Calculated properties

PBEsol run on ordered In0.5GaAl0.5O3 (space group R3) finished: unit cell dimension a = 5.069 Å, length of lattice vector c = 13.59 Å, density ρ = 6.215 g/cm³, avg. NN distance rNN = 1.932 Å, d_min(Ga–first shell) = 1.944 Å, maximum first-shell Ga–neighbour separation r_max = 2.104 Å
PBE run on PbSrZr2O6 (space group Amm2) finished: calculated band-gap energy = 3.61 eV
r²SCAN+SOC run on ordered Zn0.5Hg0.5Te (space group R3m), +2% (0001) biaxial strain, out-of-plane dimension fixed (remark: doubtful: the gap is so narrow that the bands may be crossed or inverted) finished: calculated direct gap Eg,dir = 0.040 eV
HSE03 run on SnCl2, free-standing 2D crystal finished: IP = 7.08 eV
GFN1-xTB (tight binding) run on ordered MoSe0.75S1.25 (space group Cm), under biaxial strain of -3.6% in the (100) plane (remark: doubtful: it relaxed to a cell whose proportions differ from the given one's by over 8%) finished: me* = 0.86 m_e
SevenNet-0 (machine-learned potential) run on Li3Al2Bi2 (space group C2/m) finished: arithmetic mean of the Voigt and Reuss shear moduli = 5.45 GPa, VRH-averaged elastic modulus E = 14.66 GPa
r2SCAN run on Cd3Se2Te (space group P3m1), ordered, space group P3m1, 33% unlike pairs finished: unit cell dimension a = 4.441 Å, length of lattice vector c = 21.76 Å, density ρ = 5.565 g/cm³, avg. NN distance rNN = 2.687 Å
PBE0@PBE run on Cd5ZnS6 (space group Cm) finished: calculated band-gap energy = 2.87 eV
PBEsol run on FeAuNi2 (space group Pmma) finished: magnetic moment = 1.10 μB/atom
PET-OMat-S (machine-learned potential) run on ordered CdS0.5Se0.5 (space group P3m1) finished: cell volume per atom = 28.0 A^3/atom
LDA run on RuSn2 (space group I4/mcm) finished: electronic density of states near the Fermi level (within about 0.2 eV) = 0.665 states/eV per atom
Stillinger-Weber (force field) run on Hg2ZnS2Se (space group P3m1) finished: cell volume per atom = 24.2 A^3/atom
LDA run on SnGeSe2, sheet, +2% uniaxial strain along a shortest lattice vector finished: min. optical phonon freq. at Γ (imag. as negative) = 49.45 cm^-1
PBEsol run on ordered AlP0.75As0.25 (space group R3m) finished: hole eff. mass (directional harmonic avg.) = 0.384 m_e
PBE run on L21 TiAlRu2 finished: min. optical phonon freq. at Γ (imag. as negative) = 184.2 cm^-1
LDA run on YVS6, free-standing 2D crystal, isotropic in-plane strain of +4.8% (remark: doubtful) finished: vacuum work function = 6.25 eV